a-SiO$_{2}$ slab with 4.1 surface OH per nm², reaction GeH4 → GeH3* + H* (with the H going to the surface's O, opening one of the surface's Si-O bonds), 1.45 nm² supercell
functional: r2SCAN+rVV10
remark: one patch of a glass that a learned potential made; the reference surface relaxed to a lower form; the slab has a lower form
net Bader charge of the reacting Si atom at the TS: 3.13 e
net Bader charge of the reacting O atom at the TS: -1.56 e
net Bader charge of the reacting Ge atom at the TS: 0.85 e
net Bader charge of the reacting H atom at the TS: 0.20 e